Simulation summary

Compound  Space group  System  Theory  Remark  Result
diamond cubic Si  Fd-3m  Au on Si's site next to B on Si's site, charge 0, spin 1, about C1 symmetry, nucleus: Si with 4 Si at 2.35 to 2.36 Å, 6.81 Å from the atom with the most spin  HSE  the ground state is unsure  ∫(ρ↑ − ρ↓) dV over the atom's Voronoi cell 0.030 electrons; spin-up minus spin-down s occupation in the atom's PAW sphere 0.002 electrons; p-orbital spin population in the atom's PAW sphere 0.012 electrons; Nd↑ − Nd↓ in the atom's PAW sphere 0.001 electrons
4H-SiC  -  arsenic–vacancy defect pair (As_Si–Va_C), 4H polytype, charge 0, spin 1/2, on the hexagonal site of Si and the quasi-cubic site of C, about Cs symmetry, nucleus: Si with 4 C at 1.88 to 1.90 Å, 3.06 Å from the atom with the most spin, mean of 2 alike  PBEsol on HSE06 geometries  -  ∫(ρ↑ − ρ↓) dV over the atom's Voronoi cell 0.019 electrons
Si2N2O  Cmc21  vacancy of O next to a vacancy of O, charge -1, spin 1/2, about Cs symmetry, nucleus: Si with 1 O at 1.64 Å and 3 N at 1.72 to 1.73 Å, 3.07 Å from the atom with the most spin, mean of 2 alike  r2SCAN on HSE06 geometries  -  ∫(ρ↑ − ρ↓) dV over the atom's Voronoi cell 0.013 electrons
alpha-quartz SiO2  P3221  vacancy–hydrogen defect pair (Va_Si–H_i), charge +1, spin 1, about C1 symmetry, nucleus: Si with 4 O at 1.61 to 1.70 Å, 3.7 Å from the atom with the most spin  DD-PBE0 on HSE06 geometries  -  ∫(ρ↑ − ρ↓) dV over the atom's Voronoi cell 0.000 electrons
cubic InP  F-43m  interstitial indium (In_i), charge +2, spin 1/2, about Td symmetry, nucleus: P with 5 In at 2.62 to 2.69 Å, 2.62 Å from the atom with the most spin, mean of 4 alike  r2SCAN on HSE06 geometries  -  ∫(ρ↑ − ρ↓) dV over the atom's Voronoi cell 0.052 electrons
monoclinic HfO2  P21/c  lanthanum–vacancy defect pair (La_Hf–Va_O), charge +2, spin 1/2, on the O site with 3 Hf at a mean 2.08 Å, about C1 symmetry, nucleus: Hf with 7 O at 2.04 to 2.21 Å, 2.19 Å from the atom with the most spin  PBEsol on HSE06 geometries  -  ∫(ρ↑ − ρ↓) dV over the atom's Voronoi cell -0.009 electrons
zinc-blende SiGe  -  vacant silicon site (Va_Si), an ordered alloy, charge -2, spin 1, about C3v symmetry, nucleus: Si with 4 Ge at 2.40 Å, 6.2 Å from the atom with the most spin, mean of 3 alike  PBEsol on HSE06 geometries  the ground state is unsure  ∫(ρ↑ − ρ↓) dV over the atom's Voronoi cell 0.012 electrons
beta-Si3N4  P63/m  carbon at an interstitial site (C_i), charge 0, spin 1, about Cs symmetry, nucleus: Si with 3 N at 1.71 to 1.74 Å and 1 C at 1.86 Å, 2.35 Å from the atom with the most spin  DD-PBE0 on HSE06 geometries  -  ∫(ρ↑ − ρ↓) dV over the atom's Voronoi cell 0.054 electrons
wurtzite GaN  P63mc  nitrogen-site arsenic (As_N), charge +1, spin 1/2, about C1 symmetry, nucleus: Ga with 4 N at 1.96 to 1.97 Å, 3.27 Å from the atom with the most spin  r2SCAN on HSE06 geometries  -  ∫(ρ↑ − ρ↓) dV over the atom's Voronoi cell -0.001 electrons
α-Ge  -  germanium vacancy (Va_Ge), at the measured lattice, charge -3, spin 1/2, about C1 symmetry, nucleus: Ge with 4 Ge at 2.46 to 2.51 Å, 5.68 Å from the atom with the most spin  HSE  probably depends on the cell's size; sensitive to the k-mesh  ∫(ρ↑ − ρ↓) dV over the atom's Voronoi cell 0.017 electrons; spin-up minus spin-down s occupation in the atom's PAW sphere 0.002 electrons; p-orbital spin population in the atom's PAW sphere 0.010 electrons